DFT results

HSE06-D3(BJ) on r²SCAN+rVV10 geometries run on individual NH₃ molecule on an unsupported, one-atom-thick h-BN membrane perforated by removing one six-atom ring, with each of the 6 rim atoms bonded to one hydrogen atom (remark: r2SCAN+rVV10 missed its lab check on the few such cases measured; the gas bonds to the opening on its way, and may stay there; the molecule can also react with the sheet; partly strain, at r2SCAN+rVV10's lattice constant) finished: ΔETS for permeation (vs. free gas) = 1.35 eV, energy barrier Eb for crossing the membrane from the physisorption well = 1.56 eV
r²SCAN+rVV10 run on single HF molecule on freestanding graphene with a pore formed by removing one six-carbon ring and substituting N for the 6 edge atoms (remark: r2SCAN+rVV10 missed its lab check on the few such cases measured; only a gas that has settled in a well meets a barrier) finished: ΔETS for permeation (vs. free gas) = -0.181 eV